{"formula": "In2Ba3P4", "sg": "C2/c", "xc": "r2SCAN+rVV10", "⟨V_Bader⟩(Ba) [Å3]": 28.5, "⟨V_Bader⟩(In) [Å3]": 21.4, "⟨V_Bader⟩(P) [Å3]": 35.2}
{"formula": "YbHF10B2", "sg": "P21/m", "xc": "r²SCAN", "separation of the valence-band edges of the two spin channels [eV]": 0.73}
{"formula": "Na2Fe3Cl8", "sg": "R-3", "xc": "r2SCAN+U", "stiffness matrix element C15 [GPa]": 0.0}
{"formula": "PtAgLa2O6", "sg": "C2/m", "xc": "r²SCAN", "b-axis hole mass m_h,b [m_e]": 2.8, "hole eff. mass (16° from [10−1]) [m_e]": 3.5, "hole eff. mass (21° from [101]) [m_e]": 8.3}
{"formula": "AgCoRuF6", "sg": "P-31c", "xc": "r2SCAN+U", "⟨V_Bader⟩(Ag) [Å3]": 20.2, "⟨V_Bader⟩(Co) [Å3]": 9.5, "⟨V_Bader⟩(Ru) [Å3]": 12.5, "⟨V_Bader⟩(F) [Å3]": 14.2}
{"formula": "LaYCuSi3", "sg": "Fmmm", "xc": "r²SCAN", "stiffness matrix element C11 [GPa]": 222, "stiffness matrix element C12 [GPa]": 53.1, "stiffness matrix element C13 [GPa]": 59.6, "stiffness matrix element C22 [GPa]": 149, "stiffness matrix element C23 [GPa]": 49.0, "stiffness matrix element C33 [GPa]": 220}
{"formula": "LaMg3Rh4", "sg": "P4/mmm", "xc": "r²SCAN", "bulk modulus B_0 [GPa]": 112}
{"formula": "Au2Ag5Ca4", "sg": "P2/m", "xc": "r²SCAN", "enthalpy of formation [eV atom⁻¹]": -0.41}